Computed values

compound	space group	functional	computed least direct gap [eV]	computed band gap with spin-orbit coupling [eV]
Al1 Cu1 Hg2 Te4	I-42m	HSE06 hybrid DFT	0.99	0.72